{"formula": "Ba2GaGe3", "sg": "Fmmm", "xc": "r2SCAN", "average atomic basin volume of barium from Bader analysis [Å3]": 28.8, "average atomic basin volume of gallium from Bader analysis [Å3]": 24.2, "average atomic basin volume of germanium from Bader analysis [Å3]": 28.6}